{"compound": "Ba2LaBiO6", "space_group": "I4/m", "method": "DFT (r2SCAN)", "density [g/cm³]": 7.00}
{"compound": "CaVSb2O8", "space_group": "Cmmm", "method": "r2SCAN+U", "nearest neighbours (V–O) [Å]": 1.89, "nearest neighbours (Sb–O) [Å]": 1.95, "nearest neighbours (Ca–O) [Å]": 2.23}
{"compound": "SrAgGe", "space_group": "P-6m2", "method": "DFT (r2SCAN)", "wavelength (dip in reflectance) [nm]": 550, "reflectance (dip in reflectance) [%]": 43}
{"compound": "NiTi4(PO4)6", "space_group": "No. 148", "method": "r2SCAN+U", "mean Bader charge (Ni) [e]": 1.45, "mean Bader charge (Ti) [e]": 2.51, "mean Bader charge (P) [e]": 3.91, "mean Bader charge (O) [e]": -1.46}
{"compound": "Y-Mg-Ru compound Y2Mg2Ru", "space_group": "No. 139", "method": "DFT (r2SCAN)", "nearest neighbours (Y–Ru) [Å]": 2.93, "nearest neighbours (Mg–Mg) [Å]": 3.07}
{"compound": "Ti3NbS8", "space_group": "R-3m", "method": "r2SCAN+rVV10", "states at the Fermi level [per eV per atom]": 0.38}
{"compound": "CsLi3(NO3)4", "space_group": "No. 155", "method": "DFT (r2SCAN)", "mean Bader charge (Cs) [e]": 0.91, "mean Bader charge (Li) [e]": 0.93, "mean Bader charge (N) [e]": 0.89, "mean Bader charge (O) [e]": -0.61}
{"compound": "Fr2In2As2O", "space_group": "No. 12", "method": "r2SCAN+rVV10", "distance to the next valence band [eV]": 0.00}
{"compound": "Hf-Ag compound HfAg9", "space_group": "No. 12", "method": "DFT (r2SCAN)", "states at the Fermi level [per eV per atom]": 0.38}
{"compound": "FeRhNbO6 (iron rhodium niobium oxide)", "space_group": "No. 102", "method": "r2SCAN+U", "mean Bader basin volume (Fe) [Å³]": 7.6, "mean Bader basin volume (Rh) [Å³]": 10.8, "mean Bader basin volume (Nb) [Å³]": 8.9, "mean Bader basin volume (O) [Å³]": 11.9}
{"compound": "Ag2MnSnSe4 (silver manganese tin selenide)", "space_group": "No. 31", "method": "r2SCAN+rVV10 shifted to the HSE06 gap", "calculated onset above band gap [eV]": 0.08, "onset of direct absorption at 10 per μm [eV]": 2.00, "direct absorption at 589 nm [per μm]": 9.7, "efficiency of an ideal solar cell 0.5 μm thick by direct absorption [%]": 30.7}
{"compound": "Ta2VO6 (tantalum vanadium oxide)", "space_group": "No. 12", "method": "hybrid DFT (HSE06)", "sizes of the largest moments within atomic spheres (V) [μB]": 2.27}
{"compound": "Li2PbGeBr6", "space_group": "No. 146", "method": "r2SCAN+rVV10 shifted to the HSE06 gap", "refractive index at long wavelengths": 2.14, "electronic permittivity": 4.60, "refractive index at 589 nm": 2.25, "birefringence at long wavelengths": 0.020, "birefringence at 589 nm": 0.025, "Abbe number": 14}
{"compound": "Cr2RhC (chromium rhodium carbide)", "space_group": "No. 166", "method": "DFT (r2SCAN)", "net magnetic moment [μB/atom]": 0.00}
{"compound": "AgScTe2", "space_group": "P-4m2", "method": "r2SCAN+rVV10 shifted to the HSE06 gap", "calculated onset above band gap [eV]": 0.53, "onset of direct absorption at 10 per μm [eV]": 2.77, "direct absorption at 589 nm [per μm]": 0.00, "efficiency of an ideal solar cell 0.5 μm thick by direct absorption [%]": 8.4}
{"compound": "ZrNb4", "space_group": "C2/m", "method": "DFT (r2SCAN)", "bulk modulus [GPa]": 148}